ReWO6 (space group P4/mbm) by DFT (PBE) → electronic density of states near the Fermi level (within about 0.4 eV) 0.164 states/eV per atom
MoReS2Te2 (space group Imm2), +1% biaxial strain in the (010) plane by DFT (PBEsol) → electronic density of states near the Fermi level (within about 0.4 eV) 0.398 states/eV per atom, strain energy per atom 1.697 meV/atom, average in-plane stress (tensile positive) 1.208 GPa
Ta3ZrC4 (space group C2/m), +1% (001) biaxial strain, out-of-plane dimension fixed by DFT (r2SCAN) → electronic density of states near the Fermi level (within about 0.4 eV) 0.282 states/eV per atom, strain energy per atom 5.372 meV/atom, average in-plane stress (tensile positive) 7.378 GPa
Mo2TiWTe8 (space group Pm), (010) plane strained biaxially by +3% by PBE+D3(BJ) → electronic density of states near the Fermi level (within about 0.4 eV) 0.473 states/eV per atom, strain energy per atom 12.76 meV/atom, average in-plane stress (tensile positive) 2.690 GPa
ordered Sn0.5Ge0.5Sb2Te4 (space group C2/m), -2.4% (100) biaxial strain, out-of-plane dimension fixed by DFT (PBE) → electronic density of states near the Fermi level (within about 0.4 eV) 0.432 states/eV per atom, average in-plane stress (tensile positive) -2.545 GPa
Al3S4 (space group Fd-3m) by DFT (PBE) → electronic density of states near the Fermi level (within about 0.4 eV) 0.236 states/eV per atom
ordered Ta0.5Nb0.5WS4 (space group P1) by r²SCAN+D3(BJ) (remark: doubtful: the average over energy may be far from the value at the Fermi level itself, and can even change the other way) → electronic density of states near the Fermi level (within about 0.4 eV) 0.373 states/eV per atom
NiPt7GeSi7 (space group Pm) by r²SCAN+rVV10 → electronic density of states near the Fermi level (within about 0.4 eV) 0.253 states/eV per atom
Nb3AsP2 (space group Cm), (010) plane strained biaxially by +1% by LAK (remark: doubtful: the average over energy may be far from the value at the Fermi level itself, and can even change the other way) → electronic density of states near the Fermi level (within about 0.4 eV) 0.243 states/eV per atom
NbWMo2S8 (space group Pmm2), -2% uniaxial strain along [010] by DFT (r2SCAN) → electronic density of states near the Fermi level (within about 0.4 eV) 0.227 states/eV per atom
Nb3CoS6 (space group P6_322), (0001) plane strained biaxially by +3% by DFT (LDA) → electronic density of states near the Fermi level (within about 0.4 eV) 0.534 states/eV per atom
Cr3Mo4TiN8 (space group P3m1) by DFT (LDA) → electronic density of states near the Fermi level (within about 0.4 eV) 0.559 states/eV per atom